With rev-vdW-DF2, we obtain for N(ads) on Rh(111) with an existing CH₃C coverage of 5.0 nm⁻² (surface cell area 1.01 nm²) a shortest N-Rh distance (adsorbate N, surface Rh) of 1.89 Å.